Simulation summary

Q: What does PBEsol on HSE06 bands+SOC give for wurtzite AlN (-1% [0001] uniaxial strain)?
A: The directionally averaged electron mobility at 300 K is 756.3 cm² V⁻¹ s⁻¹, the electron mobility μ_e in the loading direction at T = 300 K is 476.5 cm² V⁻¹ s⁻¹, the mean transverse electron mobility (⊥ to the loading axis, 300 K) is 896.2 cm² V⁻¹ s⁻¹, the one-third of the trace of the hole mobility tensor at 300 K is 77.03 cm² V⁻¹ s⁻¹, the 300 K mobility of holes in the loading direction is 164.7 cm² V⁻¹ s⁻¹ and the average hole mobility perpendicular to the stress at 300 K is 33.20 cm² V⁻¹ s⁻¹.
When unstrained AlN (P63mc) is measured, the electron mobility is 426 cm²/(V s) and the hole mobility is 14 cm²/(V s) (298 K).